First-principles data

Formula	System	Theory	Remark	Result
Mo(110) (clean surface)	surface Mo atom (bonded to 10 Mo, and to Ti and Cl of the adsorbate; level with the adsorbate-free surface's top heavy atom; one of 3 alike) beside the adsorbed product of the step TiCl4 → TiCl3* + Cl*, at a coverage of 0.89/nm²	RPBE ΔSCF on r2SCAN+rVV10 geometries	its lab check passed, but had no case like this; the product may have lower forms	Mo 3d5/2 core-level binding energy relative to EF (calibrated against one experimental peak) 227.66 eV; Mo 3d5/2 CLS relative to the substrate component -0.24 eV
Si(100)-(2×1) slab with one NH2 at the same end of every dimer in a row and one H at the opposite end	Mo atom (bonded to 2 O and 2 Cl, and to 2 N of the surface) of intact adsorbed MoO2Cl2, at a coverage of 0.85/nm²	PBEsol ΔSCF on r2SCAN+rVV10 geometries	its lab check passed, but had no case like this; its calibration, in a metal, may not carry over; at best metastable, as a reacted form is lower; less sure, as electrons probably drifted into a level that the hole pulls down; functionals disagree widely; less sure for a transition metal in a compound	Mo 3d5/2 core-level binding energy (CLBE, from the surface's pre-adsorption vacuum level, aligned to one measured peak) 235.05 eV
W(110) (clean surface)	Mo atom (in F4Mo; bonded to 4 F, and to W of the surface) of reacted MoF6 (split into F4Mo (on W) and 2 × F (on W)), at a coverage of 0.88/nm²	PBEsol ΔSCF on r2SCAN+rVV10 geometries	its lab check passed, but had no case like this; its calibration, in a metal, may not carry over; other products may be lower; less sure for a transition metal in a compound	Mo 3d5/2 core-level binding energy relative to EF (calibrated against one experimental peak) 228.82 eV
non-crystalline SiO2 carrying 4.1 OH per nm² of surface	Mo atom (in C12H31MoN4; bonded to 4 N, and to O of the surface) of reacted Mo(NtBu)2(NMe2)2 (turned into C12H31MoN4 (with H from the slab, on O)), at a coverage of 0.34/nm²	r2SCAN ΔSCF on r2SCAN+rVV10 geometries	its lab check passed, but had no case like this; one small patch, and a learned potential made the glass; the surface is metastable, as it has a lower form; its calibration, in a metal, may not carry over; other products may be lower; less sure for a transition metal in a compound	Mo 3d5/2 core-level binding energy (CLBE, from the surface's pre-adsorption vacuum level, aligned to one measured peak) 235.78 eV
a-Al2O3 between two Mo(110) contacts (6.2 extra O/nm²)	Mo atom (bonded to 1 O at 2.21 Å, 8 Mo at 2.53 to 3.30 Å and 1 Al at 2.78 Å; 2.0 Å from the defect's centre; in the electrode's outer plane) at an O vacancy (1.2 Å outside the electrode's outer plane) in a stack	LAK ΔSCF on r2SCAN geometries	atoms' shifts narrowly missed their lab check; one small model of the interface; the stack has a lower, rebuilt form	Mo 3d5/2 core-level binding energy referenced to EF and calibrated against one experimental peak 227.97 eV; Mo 3d XPS peak shift on the binding-energy scale, measured from the mean position inside the defect-free electrode -0.14 eV
clean (110) surface of RuAl	Mo atom (bonded to 6 C, and to 2 Al of the surface) of intact adsorbed Mo(CO)6, at a coverage of 1.00/nm²	r2SCAN ΔSCF on r2SCAN+rVV10 geometries	its lab check passed, but had no case like this; its calibration, in a metal, may not carry over; at best metastable, as a reacted form is lower; less sure for a transition metal in a compound	Mo 3d5/2 core-level binding energy relative to EF (calibrated against one experimental peak) 227.72 eV